DFT results

r2SCAN gives Ca2CdZn3Se6 (P3m1, No. 156) a density of 4.338 g/cm^3, a ⟨dNN⟩ of 2.553 Å, an a of 4.215 Å, a c-axis length of 21.46 Å and an average of the 4 shortest interatomic distances from the Ca site of 2.768 Å.